Calculations on CdZnSnO4 (space group Imma) with LDA yield a calculated maximum gap around the Fermi energy of 0.281 eV and a calculated HOMO-LUMO energy gap ΔE_HL of 0.281 eV.

With PBE+D3(BJ), we obtain for Pb substituting for Ga in InGaSe2 (space group R3m) (14.3% Pb) (remark: doubtful: the moment doesn't fit the electron count, so bands are partly filled on this k-mesh) a calculated maximum gap around the Fermi energy of 0.370 eV and a calculated HOMO-LUMO energy gap ΔE_HL of 0.000 eV.

Calculations on ordered Ga₀.₇₅Al₀.₂₅N (space group Cmm2) (+1% biaxial strain in the (110) plane) with HSE06@PBE yield a calculated maximum gap around the Fermi energy of 3.654 eV and a calculated HOMO-LUMO energy gap ΔE_HL of 3.654 eV. Experiment gives Ga0.75Al0.25N (alloy) an optical gap of 4.2 eV (film, nanostructure, 10 K, approximate absorption edge, waveguide layer in GaN quantum dot heterostructure, photoluminescence excitation).

Calculations on an arsenic substitutional on selenium (next to 1 Mg and 3 Zn) in ordered Mg₀.₅Zn₀.₅Se (space group P3m1) (1 out of 18) with PBE yield a calculated maximum gap around the Fermi energy of 1.363 eV and a calculated HOMO-LUMO energy gap ΔE_HL of 0.000 eV.

With r2SCAN, we obtain for neutral interstitial oxygen in wurtzite MgO (36-atom supercell) a calculated maximum gap around the Fermi energy of 3.900 eV and a calculated HOMO-LUMO energy gap ΔE_HL of 3.900 eV. Measurements on undoped MgO (rock-salt, Fm-3m) find a band gap of 7.8 eV (approximate).

Calculations on neutral interstitial iodine in SbSeI (space group Pnma) (24-atom supercell) with PBE+D3(BJ) yield a calculated maximum gap around the Fermi energy of 0.237 eV and a calculated HOMO-LUMO energy gap ΔE_HL of 0.000 eV. In the lab, undoped SbSeI (Pnma) shows a band gap of 1.7 eV.

Calculations on a silicon substitutional on aluminum (site 3 of 3) in GaAl₅P₆ (space group C222) (doped with 10% silicon) with vdW-DF-cx yield a calculated maximum gap around the Fermi energy of 1.387 eV and a calculated HOMO-LUMO energy gap ΔE_HL of 0.000 eV.

Calculations on a tellurium substitutional on sulfur (site 2 of 5) in ordered Cd₀.₄Hg₀.₂Zn₀.₄S (space group Cm) (1 out of 15) with PBE+D3(BJ) yield a calculated maximum gap around the Fermi energy of 0.655 eV and a calculated HOMO-LUMO energy gap ΔE_HL of 0.655 eV.